DFT results

LaY3Pd2 (space group Pmc21) by r²SCAN → lightness (L*) 77, a* 2, b* value 11, CIELAB chroma C* 11
Ca<sub>2</sub>Ga<sub>2</sub>Al<sub>5</sub> (space group P4/mmm) by r²SCAN → lightness (L*) 86, a* -2, b* value 0.00, CIELAB chroma C* 2
Li<sub>2</sub>AgSn<sub>2</sub> (space group I4<sub>1</sub>/amd) by r²SCAN → lightness (L*) 65, a* 7, b* value -11, CIELAB chroma C* 14
Sc<sub>6</sub>As<sub>2</sub>P<sub>3</sub>Se (space group C2/m) by r²SCAN → lightness (L*) 69, a* -1, b* value 1, CIELAB chroma C* 1
La4AsPS2 (space group P2/m) by r²SCAN+rVV10 → lightness (L*) 55, a* -10, b* value -9, CIELAB chroma C* 13
Ba<sub>4</sub>Ag<sub>2</sub>N (space group I4/mmm) by r²SCAN → lightness (L*) 62, a* 12, b* value -9, CIELAB chroma C* 15
La<sub>2</sub>Pt<sub>6</sub>Si (space group P-3m1) by r²SCAN → lightness (L*) 78, a* 1, b* value 2, CIELAB chroma C* 2
VW<sub>2</sub>Mo (space group Fm-3m) by r²SCAN → lightness (L*) 80, a* 1, b* value 2, CIELAB chroma C* 2
ScSnSe<sub>3</sub> (space group Cmc2<sub>1</sub>) by r²SCAN+rVV10 → lightness (L*) 65, a* -1, b* value 2, CIELAB chroma C* 2
Ni<sub>7</sub>InSb<sub>2</sub> (space group I4/mmm) by r²SCAN → lightness (L*) 82, a* 2, b* value 11, CIELAB chroma C* 11
Sr2Zn2Bi3 (space group Cmcm) by r²SCAN+rVV10 → lightness (L*) 76, a* 0.00, b* value -2, CIELAB chroma C* 2
Mg5Ir6Si (space group Immm) by r²SCAN → lightness (L*) 76, a* -4, b* value 1, CIELAB chroma C* 4
Ca<sub>7</sub>Mg (space group I4/mmm) by r²SCAN → lightness (L*) 90, a* -1, b* value 8, CIELAB chroma C* 8
Hf<sub>2</sub>TcIr (space group Fm-3m) by r²SCAN → lightness (L*) 78, a* -1, b* value 5, CIELAB chroma C* 5
Ti<sub>3</sub>Rh<sub>4</sub>Au (space group R-3m) by r²SCAN → lightness (L*) 78, a* -1, b* value -5, CIELAB chroma C* 5
AuCu3-type YbTl<sub>3</sub> by r²SCAN → lightness (L*) 93, a* 0.00, b* value 5, CIELAB chroma C* 5